r2SCAN+rVV10 run on bare W(110) surface, reaction Hf(NMe2)4 → Hf(NMe2)3* + NMe2* (Hf(NMe2)4 = tetrakis(dimethylamido)hafnium) at a full inhibitor layer of aniline (bound by aniline → C6H6N* + ½ H2; 2.7 per nm²), 1.48 nm² of surface per supercell (remark: the inhibitors move aside, over an unknown barrier) finished: d(Hf–N) of the reacting pair at the TS = 3.06 Å, d(N–W) of the reacting pair at the TS = 2.40 Å
transition-state theory on r2SCAN+rVV10 run on bare C54-TiSi2(001), MoCl5 adsorbed on a full inhibitor layer of bis(dimethylamino)dimethylsilane (bound by SiMe2(NMe2)2 → SiC4H12N* + C2H6N*; 1.3 per nm²), 1.57 nm² cell, gas at 10 Pa (remark: not checked against measurements; the inhibitors move aside, over an unknown barrier; the slab has a lower form; with estimated vibrations) finished: log10 of the equilibrium fractional coverage by the intact molecule at 400 °C, ignoring reactions = 0.0
RPBE//r2SCAN+rVV10 run on bare NiAl(110), reaction C4H9S* → C4H9* + S* at a full inhibitor layer of butanethiol (bound by BuSH → C4H9S* + ½ H2; 6.5 per nm²), 0.92 nm² cell (remark: r2SCAN+rVV10 missed its lab check on layers' densities and losses) finished: activation energy E_a = 1.14 eV
transition-state theory on optB88-vdW//r2SCAN+rVV10 run on bare Mo(110) surface, MoF6 adsorbed on a full inhibitor layer of acetylacetone (enol) (bound by Hacac → C5H7O2* + ½ H2; 3.3 per nm²), 1.54 nm² of surface per supercell (remark: not checked against measurements; each molecule is taken to wait as the bound ion; the adsorbed precursor is ionized, so this holds only at about one per cell; with estimated vibrations) finished: activation energy for molecular desorption from the Arrhenius equation at 400 °C = 1.44 eV, log10 of the rate constant for non-dissociative desorption in s⁻¹ at 250 °C = 1.4, log10 of the rate constant for non-dissociative desorption in s⁻¹ at 400 °C = 4.5, log10 of the rate constant for non-dissociative desorption in s⁻¹ at 550 °C = 6.5
optB88-vdW//r2SCAN+rVV10 run on amorphous Si3N4 with 4.3 F and 4.3 NH per nm², reaction N-H* + RuCp2 → N-Ru(C5H5)* + CpH (RuCp2 = bis(cyclopentadienyl)ruthenium), 1.16 nm² cell (remark: not checked against measurements; its edge-sharing tetrahedra may be unusually reactive; one patch of a glass that a learned potential made; the slab has a lower form) finished: ΔE_rxn (separated reactants → adsorbed products) = 0.50 eV, reaction energy including product desorption, relative to the separated reactants = 2.27 eV, desorption energy E_des of the gas-phase product = 1.77 eV
rev-vdW-DF2//r2SCAN+rVV10 run on bare Ru(0001), reaction C3H7O* + H2O → iPrOH + OH* at a full inhibitor layer of isopropanol (bound by iPrOH → C3H7O* + ½ H2; 3.8 per nm²), 1.57 nm² cell (remark: r2SCAN+rVV10 missed its lab check on layers' densities and losses; a structure isn't fully relaxed) finished: ΔE_rxn (separated reactants → adsorbed products) = -0.14 eV, reaction energy including product desorption, relative to the separated reactants = 0.51 eV, desorption energy E_des of the gas-phase product = 0.65 eV
transition-state theory on rev-vdW-DF2//r2SCAN+rVV10 run on bare Cu(111) surface, reaction [C8H17S]* + RuO4 → [C8H17S]ORuO3* at a full inhibitor layer of 1-octanethiol (bound by OctSH → C8H17S* + ½ H2; 6.1 per nm²), 1.48 nm² supercell, gas pressure 10 Pa (remark: not checked against measurements; from a constrained structure, not a true saddle; the top may be a constrained point on the way into the layer; with estimated vibrations) finished: lg(k/s⁻¹) for the reaction starting from the adsorbed state, 250 °C = -12.1
rev-vdW-DF2//r2SCAN+rVV10 run on amorphous WO3 surface bearing 4.1 OH groups per square nanometer, a model of the native oxide on W metal, reaction O-H* + MoO2Cl2 → O-MoO2Cl* + HCl at a full inhibitor layer of trimethoxy(propyl)silane (bound by Si(nPr)(OMe)3 + H* → SiC5H13O2* + CH4O; 2.0 per nm²), less one molecule per cell,, 1.46 nm² of surface per supercell (remark: not checked against measurements; one patch of a glass that a learned potential made) finished: ΔE_rxn (separated reactants → adsorbed products) = -0.39 eV
ωB97M-V//r2SCAN+rVV10 run on H-terminated 4H-SiC(0001) (one H per surface Si atom), (cyclopentadienyl)tris(dimethylamido)hafnium adsorbed, 0.98 nm² of surface per supercell (remark: not checked against measurements; on the hexagonally stacked one of this polytype's two terraces) finished: E_ads of the molecule (negative = bound) = -0.78 eV
transition-state theory on HSE06-D3(BJ)//r2SCAN+rVV10 run on amorphous HfO2 with 6.7 OH per nm², reaction [C2H3O2]* + HfCp(OMe)3 → OMe* + [C2H3O2]Hf(C5H5)(OMe)2* (HfCp(OMe)3 = (cyclopentadienyl)trimethoxohafnium) at a full inhibitor layer of acetic acid (bound by AcOH + OH* → C2H3O2* + H2O; 6.7 per nm²), less one molecule per cell,, 1.19 nm² cell, gas at 10 Pa (remark: not checked against measurements; a higher saddle may lie on the way; an unconfirmed saddle; one patch of a glass that a learned potential made; with estimated vibrations) finished: common logarithm of the net per-site reaction rate in s⁻¹ at 150 °C, competition from other reactions ignored = -13.9, common logarithm of the net per-site reaction rate in s⁻¹ at 250 °C, competition from other reactions ignored = -12.7, common logarithm of the net per-site reaction rate in s⁻¹ at 350 °C, competition from other reactions ignored = -11.9
HSE06-D3(BJ)//r2SCAN+rVV10 run on Si0.5Ge0.5(100)-(2×1) with the dangling bond of each dimer atom saturated by one H, reaction Ge-H* + Si3H8 → Ge-SiH(SiH3)2* + H2, 1.22 nm² of surface per supercell (remark: r2SCAN+rVV10 missed its lab check on barriers; one random arrangement of the alloy) finished: activation barrier from the adsorbed state = 1.86 eV, TS energy relative to separated reactants = 1.17 eV
rev-vdW-DF2//r2SCAN+rVV10 run on clean TiN(100) surface, MoCl5 adsorbed on a full inhibitor layer of CF3C2H4SH (bound by CF3C2H4SH → C3H4SF3* + ½ H2; 5.6 per nm²), less one molecule per cell,, 1.78 nm² of surface per supercell (remark: not checked against measurements; its electronic state is in doubt) finished: E_ads of the molecule (negative = bound) = -0.41 eV
transition-state theory on ωB97M-V//r2SCAN+rVV10 run on amorphous SiO2 with 4.1 OH per nm², reaction O-H* + Ru(EtCp)(NC4H4) → O-Ru(EtCp)* + pyrrole (Ru(EtCp)(NC4H4) = (ethylcyclopentadienyl)(pyrrolyl)ruthenium) at a full inhibitor layer of (dimethylamino)trimethylsilane (bound by SiMe3(NMe2) + H* → SiC3H9* + C2H7N; 2.8 per nm²), less one molecule per cell,, 1.45 nm² cell, gas at 10 Pa (remark: not checked against measurements; one patch of a glass that a learned potential made; the slab has a lower form; with estimated vibrations) finished: Arrhenius desorption energy E_des of the gaseous product, T = 250 °C = 1.19 eV, log10[k_des(product) (s⁻¹)] at 250 °C = 6.3
transition-state theory on optB88-vdW//r2SCAN+rVV10 run on distorted cubic TaN(100), bare, trichloro(cyclopentadienyl)hafnium adsorbed, 1.54 nm² supercell, gas pressure 10 Pa (remark: not checked against measurements; a structure isn't fully relaxed; its electronic state is in doubt; the ideal slab's distortion is peculiar to this cell) finished: log10 of the equilibrium fractional coverage by the intact molecule at 250 °C, ignoring reactions = 0.0
optB88-vdW//r2SCAN+rVV10 run on wurtzite-structure (B4) CoO(0001) with 5.7 bridging OH per nm², standing in for the native oxide of cobalt, reaction RuCpEt(CO)2 → C9H9O2Ru* + H* (by C-H scission; RuCpEt(CO)2 = dicarbonyl(cyclopentadienyl)(ethyl)ruthenium), 1.40 nm² of surface per supercell (remark: not checked against measurements; this method nearly closes the oxide's gap) finished: ΔE_rxn (separated reactants → adsorbed products) = -0.58 eV
r2SCAN+rVV10 run on amorphous Al2O3 with 7.2 OH/nm², bis(acetylacetonato)dioxomolybdenum adsorbed, 2.22 nm² of surface per supercell (remark: not checked against measurements; includes a surface proton's move; one patch of a glass that a learned potential made; the slab has a lower form) finished: E_ads of the molecule (negative = bound) = -2.11 eV